| Crystal | Symmetry | System | Theory | Remark | Result |
|---|---|---|---|---|---|
| Ba2CaSnSe4 | P2/m, no. 10 | Bi_Sn center, 1 of 4 replaced | GGA-PBEsol | doubtful | cell spin magnetic moment 0.114 μ_B; maximum local spin moment 0.020 μ_B |
| NbW3Mo8 | Cmmm, no. 65 | - | PET-OMAD-S (machine-learned potential) | - | E_form -0.03 eV per atom |
| Li2CaAg2As2 | R-3m | (10-11) surface, 11.2 Å film | SCAN+rVV10 | - | E_vac − E_CBM 3.40 eV |
| BeP2 | C2/c | (001) surface, 7.5 Å film | WC | - | E_vac − E_CBM 3.88 eV |
| Cu3Au-type Ni3Sn | - | neutral Sn_Ni center, 32-atom supercell, Sn-rich conditions | GGA-PBEsol | - | defect formation energy 1.28 eV |
| Pt2Zn3Ge2 | P63/mmc, no. 194 | - | GGA-PBEsol | - | electronic density of states near the Fermi level (within about 0.4 eV) 0.285 states/eV per atom |
| CaSb | R3m, no. 160 | (11-20) surface plane, slab thickness = 4.8 Å | HSE | - | calculated smallest direct gap 0.952 eV |
| Hf3Ti7Ga3Sb3 | P-62m | neutral Ti-on-Sb antisite, 32-atom cell | r²SCAN | - | electronic density of states near the Fermi level (within about 0.4 eV) 0.756 states/eV per atom |